Cu (space group Fm-3m), brittle cleavage along a (100) sheet of Mg solutes occupying Cu lattice sites, Mg coverage 3.92 atoms nm⁻² or 1 per 4 primitive 1×1 cells, no net cell charge, cleavage through a 1.79 Å interlayer gap by RPBE on rescaled r²SCAN geometries (remark: not checked against measurements) → W_sep(with Mg) − W_sep(pure) per Mg atom for rigid cleavage -0.25 eV, σ_max of the rigid traction–separation curve (estimated at the r²SCAN peak position) 16.5 GPa, peak traction change Δσ_max/σ_max,0 relative to the pure crystal (estimated at the r²SCAN peak opening) -9.3 %